Computed values

compound & method & remark & result \\
\hline
a single Cl adatom on Ir(111) & RPBE & the same calculation in r2SCAN+rVV10 missed its lab check on barriers & hopping diffusion barrier in the easiest direction 0.126 eV \\
lone Ru adatom on the In-alloyed W(110) surface, with In in 25% of top-layer sites & r2SCAN+rVV10 & not checked against measurements; the added element's arrangement is assumed & hopping diffusion barrier in the easiest direction 1.839 eV; barrier for exchange with a surface atom 2.080 eV \\
lone W adatom on the Si-alloyed Ru(0001) surface, with Si in 25% of top-layer sites & r2SCAN+rVV10 & not checked against measurements; the slab's magnetism may be an artefact; the added element's arrangement is assumed & hopping diffusion barrier in the easiest direction 0.635 eV; barrier for exchange with a surface atom 0.692 eV \\
a single Cu adatom on bare β-Si3N4(0001) & r2SCAN+rVV10 & this method missed its lab check on barriers; the surface is metastable, as it has a lower form & hopping diffusion barrier in the easiest direction 0.713 eV \\
single Cu adatom on a pseudomorphic Co overlayer two atomic layers thick on Cu(100) & r2SCAN+rVV10 & not checked against measurements; the added element's arrangement is assumed & hopping diffusion barrier in the easiest direction 0.514 eV; barrier for exchange with a surface atom 1.320 eV \\
Nb/Mo(110) (single adatom) & r2SCAN+rVV10 & this method missed its lab check on barriers & hopping diffusion barrier in the easiest direction 0.453 eV \\
isolated Co atom on 2×1-reconstructed Si(100) with each dimer atom capped by one Cl & r2SCAN+rVV10 & this method missed its lab check on barriers; the search for paths was incomplete; it lies within the top layers, so is no ordinary adatom; may depend on the cell and k-mesh; functionals disagree on its spin & hopping diffusion barrier in the easiest direction 1.135 eV \\
lone Mo adatom on the Ag-alloyed Co(0001) surface, with Ag in 25% of top-layer sites & RPBE & not checked against measurements; functionals disagree on its spin; the added element's arrangement is assumed & hopping diffusion barrier in the easiest direction 1.223 eV; barrier for exchange with a surface atom 0.975 eV \\